Within rev-vdW-DF2, a (100)-oriented surface of ScV2 (I4/mmm, #139) (d_slab = 7.9 Å) is found to have a DOS within ~0.2 eV of EF of 1.409 states/eV per atom.